First-principles data

compound	space group	functional	average distance d_avg from Ag to the 4 nearest atoms [Å]
Cu3AgHg2Si2S8	P1	HSE06 hybrid DFT	2.526
Cs2LiAgTiTe4	P2	DFT (PBEsol)	2.773
YAgSe2	P2/m	r2SCAN meta-GGA	2.699
CuAgHgSnS2Se2	P1	r2SCAN meta-GGA	2.595